Computed values

Task: estimate the r2SCAN+rVV10 result for Sc2SnSiSe6 (P-1, triclinic).
Answer: density 4.65 g/cm³, energy above competing phases 109 meV/atom and cohesive energy 4.42 eV/atom

Q: What does r2SCAN meta-GGA give for SrCr3Ga5 (Amm2, orthorhombic)?
A: The density is 5.93 g/cm³, the cohesive energy is 3.10 eV/atom and the states at Fermi level is 0.555 per eV per atom.

Q: What does r2SCAN+rVV10 give for SiSe3 (Cmce, orthorhombic)?
A: The density is 3.96 g/cm³, the energy above competing phases is 18 meV/atom and the cohesive energy is 3.59 eV/atom.

Q: What does r2SCAN+rVV10 give for RhZn3As3 (R-3, rhombohedral)?
A: The density is 6.83 g/cm³, the energy above competing phases is 265 meV/atom, the cohesive energy is 2.95 eV/atom and the states at Fermi level is 0.19 per eV per atom.

Q: What does GGA-PBEsol give for Ba13Nb6Mo10O48 (C2, monoclinic)?
A: The density is 6.61 g/cm³, the energy above competing phases is 16 meV/atom and the states at Fermi level is 0.26 per eV per atom.

Q: What does r2SCAN meta-GGA give for TaFe3 (P4/mmm, tetragonal)?
A: The density is 11.29 g/cm³, the energy above competing phases is 67 meV/atom, the cohesive energy is 5.48 eV/atom and the states at Fermi level is 0.47 per eV per atom.

Task: estimate the r2SCAN+rVV10 result for HfMo2O6 (P21/c).
Answer: density 7.61 g/cm³, energy above competing phases 20 meV/atom, cohesive energy 6.68 eV/atom and states at Fermi level 0.10 per eV per atom

Q: What does r2SCAN meta-GGA give for CaTcO3 (R-3c, rhombohedral)?
A: The density is 5.29 g/cm³, the energy above competing phases is 25 meV/atom and the cohesive energy is 5.78 eV/atom.

Q: What does r2SCAN+U+rVV10 give for CuHgO2 (C2/m, monoclinic)?
A: The density is 9.37 g/cm³ and the energy above competing phases is 32 meV/atom.

Q: What does MS2 give for HfNb2MoS2 (P4mm, tetragonal)?
A: The density is 8.30 g/cm³ and the states at Fermi level is 0.62 per eV per atom.

Task: estimate the r2SCAN meta-GGA result for YTa3N6 (C2/m, monoclinic).
Answer: density 8.56 g/cm³, energy above competing phases 112 meV/atom and cohesive energy 7.00 eV/atom

Task: estimate the r2SCAN+U result for Mg3Co9Si16O39(CN)F9 (P1).
Answer: density 2.65 g/cm³ and energy above competing phases 32 meV/atom

Q: What does r2SCAN meta-GGA give for TiGe2F9 (P-1, triclinic)?
A: The density is 2.96 g/cm³ and the cohesive energy is 4.53 eV/atom.

Q: What does r2SCAN+rVV10 give for Bi4Sb2Se9 (P-3m1) (no spin)?
A: The density is 6.98 g/cm³ and the cohesive energy is 3.05 eV/atom.

Task: estimate the r2SCAN meta-GGA result for ScMn3Si (Cmcm, orthorhombic).
Answer: density 5.22 g/cm³, energy above competing phases 196 meV/atom, cohesive energy 3.89 eV/atom and states at Fermi level 0.32 per eV per atom

Q: What does r2SCAN meta-GGA give for K4Ti2ZnAs4 (P-42m, tetragonal)?
A: The density is 3.44 g/cm³, the energy above competing phases is 123 meV/atom and the cohesive energy is 2.98 eV/atom.

Q: What does r2SCAN meta-GGA give for Pd2AuGaO5 (P-1, triclinic)?
A: The density is 7.97 g/cm³, the energy above competing phases is 101 meV/atom and the cohesive energy is 3.98 eV/atom.

Q: What does r2SCAN meta-GGA give for CuZn3O3 (Cmc21, orthorhombic)?
A: The density is 6.10 g/cm³, the energy above competing phases is 53 meV/atom, the cohesive energy is 3.75 eV/atom and the states at Fermi level is 0.06 per eV per atom.

Q: What does r2SCAN+rVV10 give for AgI (Fm-3m)?
A: The density is 6.97 g/cm³, the energy above competing phases is 13 meV/atom and the cohesive energy is 2.57 eV/atom.
Experiment gives AgI (phase not stated) a cohesive energy of 108.3 kcal/mol (experimental atomization energy per formula unit). Experiment gives AgI (α, hexagonal, P63mc) a density of 5.683 g/cm³ (293 K).

Task: estimate the r2SCAN+U result for ZnFeO2 (Amm2, orthorhombic).
Answer: density 5.48 g/cm³ and energy above competing phases 60 meV/atom

Task: estimate the r2SCAN meta-GGA result for MgCdSi (P2/m, monoclinic).
Answer: density 4.39 g/cm³, energy above competing phases 83 meV/atom, cohesive energy 2.50 eV/atom and states at Fermi level 0.23 per eV per atom

Task: estimate the r2SCAN meta-GGA result for TiWSn2 (P-3m1, trigonal).
Answer: density 8.08 g/cm³, energy above competing phases 104 meV/atom, cohesive energy 4.88 eV/atom and states at Fermi level 0.32 per eV per atom

Task: estimate the r2SCAN+rVV10 result for AgAuIn2Te4 (P-42m, tetragonal).
Answer: density 6.47 g/cm³ and cohesive energy 3.08 eV/atom

Task: estimate the optB86b-vdW result for As2TeSeS (Cc, monoclinic).
Answer: density 4.49 g/cm³ and energy above competing phases 85 meV/atom

Q: What does r2SCAN meta-GGA give for NaCl-type manganese mononitride?
A: The density is 6.23 g/cm³, the energy above competing phases is -97 meV/atom, the cohesive energy is 4.60 eV/atom and the states at Fermi level is 0.30 per eV per atom.

Task: estimate the r2SCAN meta-GGA result for KSiON (Ima2, orthorhombic).
Answer: density 3.01 g/cm³, energy above competing phases 61 meV/atom and cohesive energy 5.10 eV/atom

Task: estimate the r2SCAN meta-GGA result for SrSc3As3 (P4/nmm, tetragonal).
Answer: density 4.25 g/cm³, energy above competing phases 67 meV/atom, cohesive energy 4.56 eV/atom and states at Fermi level 0.25 per eV per atom

Q: What does r2SCAN meta-GGA give for ZrNbMoN5 (P21)?
A: The density is 5.42 g/cm³, the energy above competing phases is 81 meV/atom and the cohesive energy is 6.18 eV/atom.

Task: estimate the r2SCAN meta-GGA result for MnRhAl (P4/mmm, tetragonal).
Answer: density 7.41 g/cm³, energy above competing phases 64 meV/atom, cohesive energy 4.80 eV/atom and states at Fermi level 0.40 per eV per atom

Task: estimate the r2SCAN meta-GGA result for Mg3Mn2N4 (I4/mmm).
Answer: density 4.18 g/cm³, energy above competing phases 237 meV/atom, cohesive energy 4.01 eV/atom and states at Fermi level 0.16 per eV per atom

Task: estimate the r2SCAN+U result for CaAgVO4 (Cmcm, orthorhombic) (spin-unpolarized).
Answer: density 4.47 g/cm³

Task: estimate the r2SCAN+U result for Cu3MgGeTc3O12 (R3).
Answer: density 6.27 g/cm³ and energy above competing phases 85 meV/atom